{"formula": "VOF", "sg": "Pmn2₁", "observed": "VOF (rutile, P42/mnm): density = 4.46 g/cm³ (directly observed density)", "xc": "r2SCAN+rVV10", "density [g/cm³]": 4.42, "energy above competing phases [meV/atom]": -38, "cohesive energy [eV/atom]": 5.90}
{"formula": "Sc₄Tm₃S₈", "sg": "R-3m", "xc": "GGA-PBE", "density [g/cm³]": 5.24, "energy above competing phases [meV/atom]": -12, "states at Fermi level [per eV per atom]": 0.40}